DFT results

formula, symmetry, case, theory, remark, result
HfFeGe, P4/nmm, "(001) surface, 12.4 Å film", N12, -, DOS within ~0.2 eV of E_F 0.408 states/eV per atom
SrAg2GaSn, Imm2, "neutral Ag-on-Ga antisite, 25-atom cell, from the pure elements", GGA-PBEsol, -, formation energy E_f 0.6 eV
(001)-oriented tetragonal CoNi2Al2 surface, "I4/mmm, tetragonal", 14.4 Å thick, HISS, doubtful: it includes the strain energy of another functional's geometry, surface formation energy 2.4 J/m2
tetragonal CrNi2, "I4/mmm, tetragonal", "neutral antisite Ni on the Cr sublattice (NiCr), cell size N_atoms = 27", HSE12, -, DOS within ~0.4 eV of E_F 0.584 states/eV per atom
(001)-oriented tetragonal Fe4Co3 surface, "I4/mmm, tetragonal", 9.8 Å thick, EAM (force field), -, surface formation energy 1.8 J/m2
tetragonal VNi5In, "P4/mmm, tetragonal", "neutral antisite In on the vanadium sublattice (In_V), cell size N_atoms = 28", HISS, -, DOS within ~0.4 eV of E_F 0.217 states/eV per atom
rhombohedral AgCu2Al4, "R-3m, rhombohedral", -, PET-OMAD-S (machine-learned potential), -, compression modulus 93 GPa
tetragonal Ba2ZrTiO6, "P4mm, tetragonal", "Bi-on-Zr substitution (BiZr), 1/4 substitution", GGA-PBEsol, doubtful, substitutional energy 8.2 eV
Ba3LaS4, P2/c, "(010) surface, 8.7 Å film", vdW-DF2, doubtful: it includes the strain energy of another functional's geometry, surface formation energy 0.8 J/m2
(10-10)-oriented hexagonal Sc6PdSi2 surface, "P-62m, hexagonal", 12.6 Å thick, GGA-PBEsol, -, vacuum work function 3.0 eV
tetragonal NaLiPo, "P4/nmm, tetragonal", "Sb-on-Po substitution (SbPo), 1/8 substitution", GGA-PBEsol, doubtful, total spin moment per cell 0.330 μB; maximum atom-resolved spin moment 0.103 μB
(110)-oriented cubic MgFeRhPt surface, "F-43m, cubic", 4.3 Å thick, r²SCAN, -, surface formation energy 1.6 J/m2
tetragonal Ba2AgZn3Sn4, "P-4m2, tetragonal", -, HSE06, -, DOS within ~0.4 eV of E_F 0.282 states/eV per atom
tetragonal V8Co, "I4/mmm, tetragonal", "neutral vanadium vacancy (Vac_V) (next to 1 Co and 13 V), 27-atom supercell, Co-rich conditions", HSE06, doubtful: it includes the strain energy of another functional's geometry, formation energy E_f 2.8 eV
(10-11)-oriented rhombohedral potassium calcium bromide surface, "R-3, rhombohedral", 12.5 Å thick, LDA, -, calculated E_gap 3.8 eV
monoclinic Ge2BiSb3Te8, "Cm, monoclinic", "neutral Te vacancy (VTe) (site 4 of 8), 42 atoms per supercell, pure elements as reference", r²SCAN-L, doubtful: it includes the strain energy of another functional's geometry, formation energy E_f 1.4 eV
tetragonal Ta4C5, "I4/m, tetragonal", -, LDA, doubtful: it includes the strain energy of another functional's geometry, ΔH_f -0.2 eV/atom
monoclinic LaGa, "C2/c, monoclinic", "Sn-on-Ga substitution (SnGa), 1/14 substitution", r²SCAN, -, "lattice parameter a 4.615 angstrom; unit cell dimension b 11.56 angstrom; lattice constant c 4.260 angstrom; doped-site bond distance d_avg, averaged over the 2 nearest neighbours 2.771 angstrom; volume change per atom 1.243 %"
(10-10)-oriented hexagonal UIrSn surface, "P-62m, hexagonal", 18.9 Å thick, GGA-PBEsol, -, vacuum work function 3.3 eV
SnGeSi5C, I-4, -, r²SCAN, -, CBM effective mass 0.26 mₑ
beta-mercury sulfide, "F-43m, cubic", "O-on-S substitution (OS), with 3.7% oxygen", GGA-PBEsol, -, calculated HOMO-LUMO energy gap ΔE_HL 0.000 eV
In6P4AsSb, P3m1, "neutral Sb-on-In antisite (site 5 of 6), 36-atom cell", LDA, doubtful, total spin moment per cell 0.000 μB
(110)-oriented tetragonal Sc5Pd4Zn surface, "P4/mmm, tetragonal", 6.9 Å thick, optPBE-vdW, doubtful: it includes the strain energy of another functional's geometry, surface formation energy 1.3 J/m2
trigonal LaScNi2Sn2, "P-3m1, trigonal", "As-on-Sn substitution (AsSn), with 25% arsenic", WC, -, DOS within ~0.4 eV of E_F 0.621 states/eV per atom